Computed values

Compound	Symmetry	Theory	Result
Tl2ZnGeCl6	#148	r2SCAN+rVV10	principal EFG component Vzz at the Tl site 3.45 ×10²¹ V/m²; (Vxx − Vyy)/Vzz at the Tl site 0.00; principal EFG component Vzz at the Zn site 0.19 ×10²¹ V/m²; (Vxx − Vyy)/Vzz at the Zn site 0.00; unsigned quadrupole coupling constant (QCC) of Zn 0.561 MHz; highest nuclear quadrupole resonance frequency of zinc 0.168 MHz
CaRhZn4	F-43m	r2SCAN	C_abs/V of a small sphere in water (400–700 nm) 14 μm²/μm³; C_abs/V of a small sphere in water (700–1350 nm) 6.6 μm²/μm³
rock-salt strontium telluride	-	r2SCAN+rVV10	ratio of bulk to shear moduli (K/G) 1.57; longitudinal sound velocity 3.75 km/s; shear sound velocity 2.20 km/s; vm 2.44 km/s; Debye temperature (ΘD) 218 K; minimum lattice thermal conductivity 0.41 W/m·K
ZrTaSn	#129	r2SCAN	real permittivity ε′ at 633 nm 4.5; ε″(633 nm) 18
Sc2Zr2CBi2	#139	r2SCAN	unscreened Drude plasma energy 3.04 eV; minimum principal-axis bare plasma energy ħω_p,min 2.36 eV; lowest plasmon energy 16.55 eV; absorptance averaged over the solar spectrum in the opaque limit 51 %; daylight transmission at 10 nm thickness 34 %; hyperbolic window width 0.00 eV
Y3Ru2Si3	#63	r2SCAN	atomic volume 19 Å3/atom
C10H10CrO5S	#2	r2SCAN+rVV10	heat of formation -0.3 eV per atom
KMnPO3F3	#14	r2SCAN+U	magnetic moment per atom 0.4 Bohr magnetons per atom